Q: What does HSE06+D3(BJ) give for a two-dimensional structure of MoReS₃Te (Pm, No. 6) (layer count 5) (remark: doubtful)?
A: The workfunction is 3.82 eV.

Task: estimate the r2SCAN+D3(BJ) result for AuO (P2₁/c, No. 14).
Answer: cell volume per atom 14.5 Å³/atom

Task: estimate the DFT (r2SCAN) result for the (0 1 0) facet of Ga₂Ti₂O₇ (P2₁/c, No. 14) (slab thickness = 4.9 Å).
Answer: VBM depth below vacuum 7.30 eV

Task: estimate the rVV10 result for a neutral Zr vacancy in Zr2TiS6 (P-3m1) (36-atom cell) (remark: doubtful: the moment doesn't fit the electron count, so bands are partly filled on this k-mesh).
Answer: total magnetic moment per cell 0.667 Bohr magnetons and largest local spin magnetic moment μ_spin 0.118 Bohr magnetons